{"formula": "orthorhombic palladium monosilicide", "case": "(001)-oriented surface, film thickness 9.1 Å", "xc": "r²SCAN", "remark": "doubtful: it includes the strain energy of another functional's geometry", "specific surface energy [J/m2]": 1.7}
{"formula": "Ni5CuAl6", "sg": "Cmmm, #65", "case": "(010)-oriented surface, film thickness 12.2 Å", "xc": "EAM (force field)", "specific surface energy [J/m2]": 1.1}
{"formula": "LuAP (LuAlO3)", "sg": "R3c, #161", "case": "(11-20)-oriented surface, film thickness 5.2 Å", "xc": "PBE+D4", "remark": "doubtful: it includes the strain energy of another functional's geometry", "specific surface energy [J/m2]": 1.5}
{"formula": "ilmenite-type magnesium metasilicate", "case": "(0001)-oriented surface, film thickness 13.7 Å", "xc": "SevenNet-l3i5 (machine-learned potential)", "specific surface energy [J/m2]": 1.0}
{"formula": "Co2NiAl", "sg": "I4/mmm, #139", "case": "(100)-oriented surface, film thickness 3.6 Å", "xc": "PBE", "specific surface energy [J/m2]": 2.1}
{"formula": "KYS2", "sg": "R-3m, #166", "case": "(11-20)-oriented surface, film thickness 8.1 Å", "xc": "r²SCAN", "remark": "doubtful: it includes the strain energy of another functional's geometry", "specific surface energy [J/m2]": 0.7}
{"formula": "Mg3Zn2CdTe6", "sg": "P31m", "case": "(10-10) surface, 6.7 Å film", "xc": "PBEsol", "specific surface energy [J/m2]": 0.3}
{"formula": "α-quartz germania", "sg": "P3121, #152", "case": "(0001)-oriented surface, film thickness 11.6 Å", "xc": "PBE", "specific surface energy [J/m2]": 0.4}
{"formula": "bcc iron", "case": "(001)-oriented surface, film thickness 7.0 Å", "xc": "PBE", "remark": "doubtful: it includes the strain energy of another functional's geometry", "specific surface energy [J/m2]": 2.7, "measured": "Fe (Im-3m): mean surface energy = 1.95 J/m² (in ultra high vacuum or helium)"}
{"formula": "monoclinic aluminium niobate", "case": "(100)-oriented surface, film thickness 11.6 Å", "xc": "PBEsol", "specific surface energy [J/m2]": 1.4}
{"formula": "RuIr", "sg": "P4/mmm, #123", "case": "(110)-oriented surface, film thickness 5.7 Å", "xc": "SevenNet-l3i5 (machine-learned potential)", "specific surface energy [J/m2]": 2.7}
{"formula": "FeNiB2", "sg": "P21/m, #11", "case": "(010)-oriented surface, film thickness 7.5 Å", "xc": "MACE-MPA-0 (machine-learned potential)", "specific surface energy [J/m2]": 2.6}